{"compound": "BiTeS", "space_group": "C2/m, #12", "method": "PBEsol", "formation energy from the elements [eV per atom]": -0.22}
{"compound": "ScZr2Mg", "space_group": "I-4m2", "method": "PBEsol", "formation energy from the elements [eV per atom]": 0.05}
{"compound": "Cu4Si", "space_group": "Cmmm, #65", "method": "PET-MAD-S 1.6 (machine-learned potential)", "formation energy from the elements [eV per atom]": 0.06}
{"compound": "Sc6Tl2InS3", "space_group": "C2/m, #12", "method": "HSE06", "formation energy from the elements [eV per atom]": -1.26}
{"compound": "Al2CS", "space_group": "P-4m2, #115", "method": "PBEsol", "formation energy from the elements [eV per atom]": -0.53}
{"compound": "PtPd2NiGe2", "space_group": "P-4m2, #115", "method": "MS2", "remark": "doubtful: it includes the strain energy of another functional's geometry", "formation energy from the elements [eV per atom]": -0.50}
{"compound": "KAgZn3O4", "space_group": "Cm, #8", "method": "PBEsol", "formation energy from the elements [eV per atom]": -1.16}
{"compound": "K2Ba2BiSb", "space_group": "P-4m2, #115", "method": "LDA", "formation energy from the elements [eV per atom]": -0.76}